{"compound": "Sc2IrO5", "space_group": "No. 9", "method": "r2SCAN", "computed electronic band gap [eV]": 0.00}
{"compound": "Pd7Pt6Cu19", "space_group": "No. 225", "method": "r2SCAN", "computed electronic band gap [eV]": 0.00}
{"compound": "ThVO4", "space_group": "No. 141", "method": "HSE06", "computed electronic band gap [eV]": 2.49}
{"compound": "MnSe", "space_group": "No. 129", "method": "HSE06", "computed electronic band gap [eV]": 2.84, "measured": "MnSe (NaCl type, Fm-3m): band gap = 2.5 eV"}